Al5As4Sb (I-4), uniaxial strain ε = -1.6% along [001] by DD-RSH-CAM → theoretical smallest valence-to-conduction band gap at the same k-point 2.475 eV
Sn2HfGeAs4 (Cm) by DD-RSH-CAM → theoretical smallest valence-to-conduction band gap at the same k-point 1.052 eV
SrYAgSSe2 (Cmcm) by DFT-HSE06 → theoretical smallest valence-to-conduction band gap at the same k-point 2.693 eV
orthorhombic calcium zirconium oxide (Pnma) by evGW@r2SCAN → theoretical smallest valence-to-conduction band gap at the same k-point 6.454 eV
strontium diphosphate (C2/m) by DFT-HSE06 → theoretical smallest valence-to-conduction band gap at the same k-point 7.015 eV
La4O4TeS (Cmmm), (100) in-plane biaxial strain of +0.8% by DFT-HSE06 → theoretical smallest valence-to-conduction band gap at the same k-point 3.375 eV
aluminum indium tungsten oxide AlInW2O8 (P-3m1) by GW (G0W0 from r2SCAN) → theoretical smallest valence-to-conduction band gap at the same k-point 6.851 eV
indium gallium nitride In3GaN4 (R-3m) by DFT-HSE06 → theoretical smallest valence-to-conduction band gap at the same k-point 1.500 eV
CsK2ScP2O8 (P-3m1) by DFT-PBEsol → theoretical smallest valence-to-conduction band gap at the same k-point 4.356 eV
cesium lithium aluminum chloride Cs2LiAlCl6 (Fm-3m) by PBE0-1/3 → theoretical smallest valence-to-conduction band gap at the same k-point 6.801 eV
CsO2Cl (Cmcm) by HISS+SOC → theoretical smallest valence-to-conduction band gap at the same k-point 5.361 eV
Ga2AlPAs2 (P3m1) by DFT-HSE06 → theoretical smallest valence-to-conduction band gap at the same k-point 1.988 eV, reciprocal of the direction-averaged inverse hole effective mass 0.195 m_0, G_VRH 49.37 GPa, E_Hill 122.7 GPa, single-crystal elastic constant C11 154.2 GPa, single-crystal elastic constant C12 46.60 GPa
RbLiGeF6 (P312) by DD-r2SCANH+SOC → theoretical smallest valence-to-conduction band gap at the same k-point 13.25 eV
silicon diselenide (Ibam), constrained to the SiS2 lattice by PBEsol+D3(BJ) (remark: doubtful: it relaxed to a cell whose proportions differ from the given one's by over 8%) → theoretical smallest valence-to-conduction band gap at the same k-point 1.387 eV
15R-zinc sulphide, (0001) in-plane biaxial strain of +0.8% by DFT-HSE06 → theoretical smallest valence-to-conduction band gap at the same k-point 3.416 eV [experimental value: unstrained ZnS (cubic, F-43m): band gap = 3.67 eV (298 K)]
H3OI (R3m), constrained to the H3OBr lattice by MS2 → theoretical smallest valence-to-conduction band gap at the same k-point 4.899 eV